Compound & Symmetry & Theory & Result \\
\hline
TaNbCN & R-3m & PET-OMat-S (machine-learned potential) & C$_{44}$ 134.2 GPa; polycrystalline Poisson's ratio ν (Hill average) 0.297; longitudinal wave velocity of the polycrystalline aggregate 6.551 km/s; isotropic aggregate V$_{S}$ 3.518 km/s; elastic-constant Debye temperature T$_{D}$ 522.2 K \\
ordered CaCd$_{0.5}$Zn$_{0.5}$Se$_{2}$ & I$\bar{4}$2m & PET-OMat-S (machine-learned potential) & C$_{44}$ 6.39 GPa; polycrystalline Poisson's ratio ν (Hill average) 0.403; longitudinal wave velocity of the polycrystalline aggregate 3.613 km/s; isotropic aggregate V$_{S}$ 1.455 km/s; elastic-constant Debye temperature T$_{D}$ 156.1 K \\
hafnium diselenide & R$\bar{3}$m & PET-OMat-S+D3(BJ) (machine-learned potential) & C$_{44}$ 1.50 GPa; polycrystalline Poisson's ratio ν (Hill average) 0.293 \\
NiIrCu6 & P4/mmm & PET-OMat-S (machine-learned potential) & C$_{44}$ 96.64 GPa; polycrystalline Poisson's ratio ν (Hill average) 0.363; longitudinal wave velocity of the polycrystalline aggregate 4.718 km/s; isotropic aggregate V$_{S}$ 2.190 km/s; elastic-constant Debye temperature T$_{D}$ 320.0 K \\